| Crystal | Symmetry | System | Method | γ<sub>surf</sub> [J m⁻²] |
|---|---|---|---|---|
| Cu<sub>2</sub>GeSe<sub>4</sub> (101) surface | #121 | 4.8 Å film | GGA-PBEsol | 0.37 |